Calculated properties

Pt2Se3Te3Ti (P3m1, trigonal) | rev-vdW-DF2 | formation energy from the elements -0.53 eV per atom
Gd4SnPTe2 (P2/m) | SevenNet-0 (machine-learned potential) | formation energy from the elements -1.37 eV per atom